First-principles data

We ran HSE06 ΔSCF on r2SCAN geometries on Zr on Sn's site in rutile SnO2 (P42/mnm) (charge 0, atom: Sn with 6 O at 2.05 to 2.07 Å, 3.7 Å from the defect) (remark: such values missed their lab check, which had only other elements) and found that its core-level Sn 3d binding-energy shift (relative to the perfect crystal) is -0.01 eV.
When the H–Sn complex (H_{i}–Sn_{Zn}) in ZnO (charge +1, atom: Sn with 3 O at 2.09 to 2.10 Å, part of the defect) is calculated with PBEsol ΔSCF on r2SCAN geometries (remark: such values missed their lab check, which had only other elements), the core-level Sn 3d binding-energy shift (relative to Sn on Zn's site at charge +2) is -1.53 eV.
When the vacancy–Sn complex (v_{O}–Sn_{Hf}) in monoclinic HfO2 (charge +2, on the O site with 3 Hf at 2.04 to 2.14 Å, atom: Sn with 6 O at 2.02 to 2.15 Å, part of the defect) is calculated with PBEsol ΔSCF on r2SCAN geometries (remark: such values missed their lab check, which had only other elements), the core-level Sn 3d binding-energy shift (relative to Sn on Hf's site at charge 0) is 0.61 eV.
We ran HSE06 ΔSCF on r2SCAN geometries on an oxygen divacancy (v_{O}–v_{O}) in α-SnO (P4/nmm, tetragonal) (charge 0, atom: Sn with 2 O at 2.30 to 2.33 Å, 2.1 Å from the defect) (remark: such values missed their lab check, which had only other elements) and found that its core-level Sn 3d binding-energy shift (relative to the perfect crystal) is -0.91 eV.
We ran HSE06 ΔSCF on r2SCAN geometries on the vacancy–Sn complex (v_{Ga}–Sn_{In}) in InGaZnO4 (P2/m, monoclinic) (Ga and Zn ordered in rows, charge -2, on the In site with 6 O at 2.17 to 2.23 Å, atom: Sn with 6 O at 2.03 to 2.16 Å, part of the defect) (remark: such values missed their lab check, which had only other elements) and found that its core-level Sn 3d binding-energy shift (relative to Sn on Ga's site at charge +1) is -1.26 eV.
We ran PBEsol ΔSCF on r2SCAN geometries on Sn on Si's site next to a vacancy of O in α-quartz SiO2 (P3221) (charge +2, atom: Sn with 5 O at 1.88 to 2.44 Å, part of the defect) (remark: such values missed their lab check, which had only other elements; an unsure alignment; less sure, as charge may have moved towards the hole) and found that its core-level Sn 3d binding-energy shift (relative to Sn on Si's site at charge 0) is 1.95 eV.
When Sn on Si's site next to interstitial Li in diamond cubic Si (Fd-3m) (charge +1, atom: Sn with 4 Si at 2.52 to 2.58 Å and 1 Li at 2.78 Å, part of the defect) is calculated with r2SCAN ΔSCF (remark: such values missed their lab check, which had only other elements; one k-point can split like atoms by about 0.3 eV), the core-level Sn 3d binding-energy shift (relative to Sn on Si's site at charge 0) is 0.42 eV, the initial-state part of the Sn 3d shift (relative to Sn on Si's site at charge 0) is 0.43 eV and the final-state (screening) part of the Sn 3d shift (relative to Sn on Si's site at charge 0) is -0.01 eV.